cleavage of iodine from surface-bound SiI$_{3}$CH$_{3}$, with SiI$_{2}$CH$_{3}$ and I both staying adsorbed, on C54-TiSi$_{2}$(111) terminated by silicon | optB88-vdW//rev-vdW-DF2 (remark: the same calculation in rev-vdW-DF2 missed its lab check) | activation barrier from the adsorbed reactant 0.31 eV | energy of the transition state relative to the gas-phase reactant -0.46 eV
clean Mo(110) surface, surface Mo atom (bonded to 10 Mo, and to C of the adsorbate; level with the adsorbate-free surface's top heavy atom) beside intact adsorbed CO2, coverage 0.89 per nm² | RPBE ΔSCF on r2SCAN+rVV10 geometries (remark: at best metastable, as a reacted form is lower) | core-level Mo 3d5/2 binding energy (from the Fermi level, calibrated to one measured line) 227.60 eV | core-level Mo 3d5/2 binding-energy shift (relative to the substrate's own line) -0.29 eV
polar orthorhombic Hf$_{0.5}$Zr$_{0.5}$O$_{2}$ (space group Pca2_1) with 12.5% of the cations replaced by Lu and 12.5% by Nb, stress-free, one quasi-random Hf12Zr12Lu4Nb4O64 cell, single domain, axis 1 the long one and 3 along the polarization as counted from fluorite | PBEsol (remark: not checked against measurements) | elastic constant C44 82 GPa | elastic constant C55 82 GPa | elastic constant C66 120 GPa
a-GaZnO (Ga:Zn = 1:5), Zn atom (bonded to 5 O; to 4 O without the defect; 3.98 Å from the defect) at an O vacancy holding one H (charge +1; as H on metal; the missing O was bonded to 2 Ga and 1 Zn; nearest metals Ga at 1.7 Å, Zn at 1.8 Å, Ga at 3.0 Å, Zn at 3.5 Å and Zn at 3.5 Å) | HSE06 on r2SCAN geometries (remark: such values missed their lab check; a learned potential made the glass; includes a lasting rearrangement of the glass) | quadrupole coupling C_Q of ⁶⁷Zn -11.9 MHz
gas-phase dissociative ionization e⁻ + Co(allyl)(CO) → Co(CO)⁺ + allyl + 2 e⁻ | CCSD(T)//ωB97X-D3(BJ) (remark: not checked against measurements; a large triples correction) | thermochemical threshold energy at 0 K 9.79 eV
amorphous SiO$_{2}$ with 4.1 OH/nm², HfCl4 adsorbed on a full inhibitor layer of trimethoxy(phenyl)silane (bound by SiPh(OMe)3 + H* → SiC8H11O2* + CH4O; 2.1 per nm²), 1.45 nm² cell, gas at 10 Pa | transition-state theory on optB88-vdW//r2SCAN+rVV10 (remark: not checked against measurements; one patch of a glass that a learned potential made; the slab has a lower form; with estimated vibrations) | log10 of the equilibrium fractional coverage by the intact molecule, ignoring reactions (250 °C) -1.3
amorphous In-Zn oxide (In:Zn = 1:1), In atom (with a share of the trapped electrons; neighbours O at 2.09, 2.12 and 2.34 Å; nearest metal Zn at 2.95 Å; 3.65 Å from the defect) at interstitial H (charge -1; as a hydroxyl; nearest metals Zn at 2.7 Å, In at 2.7 Å, In at 2.8 Å, Zn at 2.8 Å and In at 3.0 Å) | HSE06 on r2SCAN geometries (remark: such values missed their lab check, which had only other elements; a learned potential made the glass; it may ionize in a larger cell; metals trap two of the electrons, and in HSE06 such forms are almost never as stable as charge +1; includes a lasting rearrangement of the glass; the sign means little, as η is near 1) | quadrupole coupling C_Q of ¹¹⁵In -357 MHz | field-gradient asymmetry η 0.96
amorphous HfO$_{2}$ with 6.7 OH/nm², reaction Hf(NEtMe)4 → HfC12H32N4(H)* (in which the surface's O-H bond parts, with what it took from the surface in brackets; Hf(NEtMe)4 = tetrakis(ethylmethylamido)hafnium) at a full inhibitor layer of bis(dimethylamino)dimethylsilane (bound by SiMe2(NMe2)2 + H* → SiC4H12N* + C2H7N; 1.7 per nm²), 1.19 nm² cell, gas at 10 Pa | transition-state theory on HSE06-D3(BJ)//r2SCAN+rVV10 (remark: not checked against measurements; a product has no bond to the surface, and might desorb; one patch of a glass that a learned potential made; with estimated vibrations) | log10 of the reverse rate constant in s⁻¹ (250 °C) 12.8